DFT results

pristine molybdenum (110) substrate, N atom (bonded to H and 2 C, and to Mo of the surface) of intact adsorbed HNEtMe, coverage 0.89 per nm² | PBEsol ΔSCF on r2SCAN+rVV10 geometries (remark: its lab check passed, but had no case like this) | N 1s binding energy (referenced to the Fermi level, calibrated to one measured line): 399.95 eV
isolated slab with 3 metal-atom layers built from bulk ferroelectric Pca21 Hf0.5Zr0.5O2 in the (100) orientation, polar axis c, Hf and Zr in alternate planes, bare | r2SCAN+rVV10 (remark: not checked against measurements; it may have no barrier to the lower form; only metastable) | mean QTAIM charge of the cations in cation plane 1 from the surface at the positive end of the polarization: 2.59 e | mean QTAIM charge of the cations in cation plane 2 from the surface at the positive end of the polarization: 2.66 e | mean QTAIM charge of the cations in cation plane 3 from the surface at the positive end of the polarization: 2.55 e